DFT results

crystal	space group	system	measured	theory	remark	result
(0 1 0) SiGeO₄ surface	Cmmm	12.4 Å film	-	LAK	-	calculated band gap 2.82 eV
AlInO₃	R3c	-	-	optB88-vdW	doubtful: it includes the strain energy of another functional's geometry	formation energy -2.48 eV per atom
BiSbSeTe₂	-	Mg substitutional on Bi in a sheet, 1 in 4	-	PBEsol	-	lattice constant a 4.203 Å; lattice constant b 7.226 Å; height between the outermost atoms 7.070 Å; mean distance from the doped site to its 6 nearest neighbours 2.864 Å; change in area per atom -1.173 %
(11-20) Ni₂LaSi surface	R-3m	6.0 Å film	-	PBEsol	-	surface energy 1.63 J/m²
stishovite (SiO₂)	P4₂/mnm	(1 1 0)-oriented surface, 15.0 Å film	SiO2 (amorphous): ionisation energy = 9.4 eV	PBE+D3	-	ionization energy 7.91 eV
Janus PtSSe	-	neutral S vacancy, 27-atom cell, from the pure elements	-	PBE+D3(BJ)	-	formation energy 2.21 eV
In₆PNAs₂Sb₂	Cm	-	-	HSE06+D3(BJ)	-	calculated band gap 0.00 eV
TaScO₄	I-4m2	F substitutional on O (next to 1 Sc and 2 Ta), 25% F	-	LDA (VWN)	doubtful	net spin moment of the cell 0.092 μB; largest spin moment on one atom 0.044 μB
BP	-	neutral P vacancy in a sheet, 32-atom cell, P-rich	-	MACE-MPA-0+D3(BJ) (machine-learned potential)	-	formation energy 5.37 eV
CoNi2PdGe2Si2	Pm	-	-	SevenNet-0 (machine-learned potential)	-	shear modulus (Hill average) 33.24 GPa; Young's modulus (Hill average) 92.26 GPa; highest zone-centre vibration of the computed cell 358.4 cm⁻¹; energy of mixing from CoNi3Ge2Si2 and CoPd3Ge2Si2 in the Pm structure 14.19 meV/atom
Zn₃SeTe₂	Cm	Ga substitutional on Zn (site 5 of 6), 5.56% Ga	-	PBEsol	-	lattice constant a 15.53 Å; lattice constant b 4.212 Å; lattice constant c 10.01 Å; mean distance from the doped site to its 4 nearest neighbours 2.655 Å; change in volume per atom 0.944 %
Mo₂W	Fmmm	-	-	PBE	doubtful: it includes the strain energy of another functional's geometry	formation energy 0.01 eV per atom
(1 0 0) SnGeSi surface	Imm2	8.3 Å film, hydrogen-capped	-	PBEsol	-	calculated smallest direct gap 0.698 eV
In5Al2P7	Cm	Hg substituting for Al (site 1 of 2), 1 in 6	-	PBEsol	-	substitution energy 1.85 eV
MoRuP	P31m	neutral P vacancy (9-fold site), 27-atom cell	-	PBE	-	density of states within about 0.4 eV of the Fermi level 0.777 states/eV per atom
W3GeSi5	Fmm2	(010) surface, 6.8 Å film	-	PET-OMat-S (machine-learned potential)	-	surface energy 2.11 J/m²
Hg₃CdSe₄	P-42m	Mg substitutional on Hg (site 2 of 2), under -0.5% of biaxial strain in the (001) plane, 1 in 12	-	LDA	-	calculated gap between filled and empty levels 0.000 eV
(11-20) Mg₂STe surface	P3m1	10.7 Å film	-	PBEsol	-	mean distance to the nearest neighbour 2.529 Å; distance between the film's outermost nuclei 9.671 Å; shortest distance between two atoms 2.338 Å
ZnMg₃O₄	Pm-3m	neutral Mg vacancy, 32-atom cell, from the pure elements	-	PBE	doubtful: it includes the strain energy of another functional's geometry	formation energy 7.66 eV
PdPt₃GeSi₃	Pm	neutral Ge vacancy, 32-atom cell, from the pure elements	-	PBEsol	-	formation energy 0.90 eV
Co₄MgCaS₈	F-43m	-	-	SCAN	-	volume 17.5 Å³ per atom
(11-20) AlGaIn₂Sb₄ surface	P3m1	11.2 Å film	-	PBEsol	-	surface energy 0.40 J/m²
(0 0 1) scheelite-type VLuO₄ surface	I4₁/a	5.5 Å film	-	PBE	-	electron affinity 4.42 eV
Hf3ZrC2Si2	Pm	-	-	MACE-MPA-0 (machine-learned potential)	-	formation energy -0.37 eV per atom